Formula & Space group & Case & Functional & Remark & Net magnetic moment [μB/atom] & experiment \\
\hline
FeNiSb & P-62m & - & r2SCAN meta-GGA & not the ground state & 0.93 & FeNiSb (C1_b half-Heusler, F-43m): saturation moment per atom 0.787 μB \\
CuCoP & P4/nmm & - & r2SCAN+rVV10 & - & 0.13 & - \\
strontium hafnium cobalt arsenide SrHfCoAs₂ & I4̄m2 & - & DFT (PBEsol) & - & 0.18 & - \\
CuNbVO6 & P1 & - & vdW-DF-C09 & - & 0.11 & - \\
intermetallic Fe₂Pd₄CuPt & Cmmm & P = 8 GPa & r2SCAN meta-GGA & - & 1.00 & - \\
intermetallic MnCoNiTl & F4̄3m & - & DFT (PBEsol) & - & 1.26 & - \\
cobalt chromium selenide Co₂CrSe₄ & P4̄2m & - & rVV10 & - & 0.29 & - \\
rubidium scandium manganese chloride RbScMnCl₆ & P312 & - & HSE06 hybrid DFT & - & 0.56 & - \\